SnBi$_6$Te$_{10}$ (space group R$\bar{3}$m); r²SCAN+rVV10; electron effective mass m* 0.25 mₑ
Ba$_3$CoC$_3$N$_3$ (space group P6$_3$/m); r²SCAN; avg. Bader vol. (Ba) 27.8 Å^3; avg. Bader vol. (Co) 20.1 Å^3; avg. Bader vol. (C) 11.5 Å^3; avg. Bader vol. (N) 20.3 Å^3
AlAuSr (space group P4/nmm); r²SCAN; volume-specific absorption cross-section σ$_{abs}$/V of a small sphere in H₂O (400–700 nm) 20 μm²/μm³; volume-specific absorption cross-section σ$_{abs}$/V of a small sphere in H₂O (700–1350 nm) 5.6 μm²/μm³
Al$_2$Au$_6$Pd (space group C2/m); r²SCAN; intensity reflection coefficient at 450 nm 52 %; intensity reflection coefficient at 550 nm 59 %; intensity reflection coefficient at 633 nm 71 %; intensity reflection coefficient at 650 nm 73 %
Tl2CuI2F2 (space group P-1); r²SCAN+rVV10 shifted to the HSE06 gap; computed E$_{onset}$ − E$_g$ 0.22 eV; direct optical absorption onset E$_{onset}$ at 10 μm⁻¹ 2.18 eV; direct optical absorption coefficient α at λ = 589 nm 7.6 per μm; photovoltaic efficiency limit of a 0.5 μm film from direct optical transitions 22.3 %
Pd$_3$MgB (space group Cm); r²SCAN; bare Drude plasma energy 3.73 eV; smallest principal value of unscreened ħω_p 3.20 eV; position of the lowest plasmon resonance 14.87 eV; localized surface plasmon resonance quality factor −ε$_1$/ε$_2$ at 633 nm 0.21; opaque-surface solar absorptance α$_{sol}$ 42 %; visible transmittance T$_{vis}$ at a film thickness of 10 nm 32 %
CaCr3(P2O7)2 (space group P21/c); r²SCAN+U shifted to the HSE06 gap; static refractive index n(0) 1.68; ε$_∞$ 2.83; refractive index at 589 nm 1.70; optical anisotropy Δn in the long-wavelength limit 0.010; refractive-index anisotropy at 589 nm 0.009; Abbe number 57
sodium cerium double molybdate (NaCeMo$_2$O$_8$) (space group I$\bar{4}$); r²SCAN+U shifted to the HSE06 gap; direct optical absorption onset E$_{onset}$ at 1 μm⁻¹ 2.95 eV; computed E$_{onset}$ − E$_g$ 0.13 eV; direct optical absorption onset E$_{onset}$ at 10 μm⁻¹ 5.77 eV; direct optical absorption coefficient α at λ = 589 nm 0.00 per μm; photovoltaic efficiency limit of a 0.5 μm film from direct optical transitions 4.6 %